## trigonal Al3Ni2 (space group P-3m1), Mo diffusion via vacancies, occupying the Al lattice site, associated with a missing Al atom
r²SCAN results
Bader charge of Mo (at the transition state): 0.56 e
magnetic moment of Mo (at the transition state): 1.59 μB
relaxation volume (at the transition state): -3.4 Å³
shortest Mo-Ni distance (at the transition state): 2.32 Å